We ran r2SCAN-D4//ωB97X-D3(BJ) on the gas-phase dissociative ionization e⁻ + Fe(CO)4(PMe3) → Fe(CO)4⁺ + PMe3 + 2 e⁻ (remark: not checked against measurements; the double hybrid and the other functionals disagree; a ground state's spin is unsure) and found that its thermochemical threshold energy at 0 K is 10.10 eV. We ran r2SCAN-D4//ωB97X-D3(BJ) on the gas-phase dissociative electron attachment e⁻ + As(NH2)(OtBu)2 → As(OtBu)2⁻ + NH2 (remark: not checked against measurements) and found that its thermochemical threshold energy at 0 K is 1.96 eV. When the gas-phase ion-pair formation e⁻ + Hf(NMe2)2(OH)2 → Hf(NMe2)(OH)2⁻ + NMe2⁺ (rearranged) + e⁻ is calculated with r2SCAN-D4//ωB97X-D3(BJ) (remark: not checked against measurements), the thermochemical threshold energy at 0 K is 9.43 eV. When the gas-phase ion-pair formation e⁻ + Ge(Me-amd)2 → Ge(Me-amd)⁺ + Me-amd⁻ + e⁻ (Me-amd: N,N'-dimethylacetamidinato) is calculated with PBE0-D3(BJ)//ωB97X-D3(BJ) (remark: not checked against measurements), the thermochemical threshold energy at 0 K is 7.11 eV. When the gas-phase dissociative electron attachment e⁻ + PdF(hfac) → Pd(hfac)⁻ + F (hfac: hexafluoroacetylacetonato) is calculated with B2GP-PLYP-D3(BJ)//ωB97X-D3(BJ) (remark: not checked against measurements), the thermochemical threshold energy at 0 K is 1.14 eV. We ran B2GP-PLYP-D3(BJ)//ωB97X-D3(BJ) on the gas-phase dissociative electron attachment e⁻ + Mo(vtms)(CO)5 → Mo(vtms)(CO)4⁻ + CO (vtms: vinyltrimethylsilane) (remark: not checked against measurements) and found that its thermochemical threshold energy at 0 K is -0.28 eV. When the gas-phase dissociative ionization e⁻ + RhCp(vtms)(CO) → RhCp(vtms) + CO⁺ + 2 e⁻ (vtms: vinyltrimethylsilane) is calculated with PBE0-D3(BJ)//ωB97X-D3(BJ) (remark: not checked against measurements), the thermochemical threshold energy at 0 K is 15.83 eV. When the gas-phase dissociative electron attachment e⁻ + SeCl(NHtBu) → Se(NHtBu) + Cl⁻ is calculated with PBE0-D3(BJ)//ωB97X-D3(BJ) (remark: not checked against measurements), the thermochemical threshold energy at 0 K is -0.93 eV. We ran r2SCAN-D4//ωB97X-D3(BJ) on the gas-phase dissociative electron attachment e⁻ + NbF4(OtBu) → NbF3(OtBu)⁻ + F (remark: not checked against measurements) and found that its thermochemical threshold energy at 0 K is 4.65 eV. We ran PBE0-D3(BJ)//ωB97X-D3(BJ) on the gas-phase dissociative ionization e⁻ + WO2(OtBu)2 → WO2(OtBu)⁺ + OtBu + 2 e⁻ (remark: not checked against measurements) and found that its thermochemical threshold energy at 0 K is 13.13 eV. We ran CCSD(T)//ωB97X-D3(BJ) on gas-phase negative ion formation via e⁻ + NbCl5(AsH3) → NbCl4(AsH3) + Cl⁻ (remark: not checked against measurements) and found that its thermochemical threshold energy at 0 K is -0.60 eV. When the gas-phase dissociative electron attachment e⁻ + RhCp(CO)(thf) → RhCp(CO)⁻ + THF (thf: tetrahydrofuran) is calculated with PBE0-D3(BJ)//ωB97X-D3(BJ) (remark: not checked against measurements), the thermochemical threshold energy at 0 K is -0.55 eV. When the gas-phase dissociative electron attachment e⁻ + YH(NMe2)2 → Y(NMe2)2⁻ + H is calculated with PBE0-D3(BJ)//ωB97X-D3(BJ) (remark: not checked against measurements), the thermochemical threshold energy at 0 K is 2.29 eV. We ran ωB97M-V//ωB97X-D3(BJ) on the gas-phase dissociative electron attachment e⁻ + Ni(OH)(hfac) → Ni(OH)⁻ + hfac (hfac: hexafluoroacetylacetonato) (remark: not checked against measurements; a ground state's spin is unsure) and found that its thermochemical threshold energy at 0 K is 3.35 eV. We ran r2SCAN-D4//ωB97X-D3(BJ) on the gas-phase dissociative ionization e⁻ + PdCl2(cod) → PdCl2 + cod⁺ + 2 e⁻ (cod: 1,5-cyclooctadiene) (remark: not checked against measurements) and found that its thermochemical threshold energy at 0 K is 11.16 eV. When gas-phase DEA e⁻ + Rh(CO)(NH3) → [Rh(NH3)]⁻ (loosely held together) + CO is calculated with B2GP-PLYP-D3(BJ)//ωB97X-D3(BJ) (remark: not checked against measurements), the thermochemical threshold energy at 0 K is 2.58 eV. When the gas-phase dissociative ionization e⁻ + ScH(tBu)2 → Sc(tBu)2⁺ (rearranged) + H + 2 e⁻ is calculated with ωB97M-V//ωB97X-D3(BJ) (remark: not checked against measurements), the thermochemical threshold energy at 0 K is 8.11 eV. We ran ωB97M-V//ωB97X-D3(BJ) on the gas-phase dissociative ionization e⁻ + Ni(OH)(dmap) → Ni(OH)⁺ + dmap + 2 e⁻ (dmap: 1-dimethylamino-2-propoxo) (remark: not checked against measurements) and found that its thermochemical threshold energy at 0 K is 12.80 eV. When the gas-phase dissociative ionization e⁻ + GeH3(OtBu) → GeH2(OtBu) + H⁺ + 2 e⁻ is calculated with CCSD(T)//ωB97X-D3(BJ) (remark: not checked against measurements), the thermochemical threshold energy at 0 K is 17.14 eV. When the gas-phase dissociative ionization e⁻ + Nb(SiMe3)F4 → Nb(SiMe3)F3⁺ (rearranged) + F + 2 e⁻ is calculated with B2GP-PLYP-D3(BJ)//ωB97X-D3(BJ) (remark: not checked against measurements; a ground state's spin is unsure), the thermochemical threshold energy at 0 K is 12.44 eV. When the gas-phase dissociative electron attachment e⁻ + ScH(OiPr)2 → ScH(OiPr) + OiPr⁻ is calculated with B2GP-PLYP-D3(BJ)//ωB97X-D3(BJ) (remark: not checked against measurements), the thermochemical threshold energy at 0 K is 3.47 eV. We ran ωB97M-V//ωB97X-D3(BJ) on the gas-phase ion-pair formation e⁻ + WCl5(thf) → WCl5⁻ + THF⁺ + e⁻ (thf: tetrahydrofuran) (remark: not checked against measurements) and found that its thermochemical threshold energy at 0 K is 6.74 eV. We ran B2GP-PLYP-D3(BJ)//ωB97X-D3(BJ) on the gas-phase dissociative electron attachment e⁻ + TiCl3(Me-amd) → TiCl3 + Me-amd⁻ (Me-amd: N,N'-dimethylacetamidinato) (remark: not checked against measurements) and found that its thermochemical threshold energy at 0 K is 2.16 eV. When the gas-phase ion-pair formation e⁻ + Ti(GeH3)(NMe2)3 → Ti(GeH3)(NMe2)2⁻ + NMe2⁺ (rearranged) + e⁻ is calculated with B2GP-PLYP-D3(BJ)//ωB97X-D3(BJ) (remark: not checked against measurements), the thermochemical threshold energy at 0 K is 8.89 eV.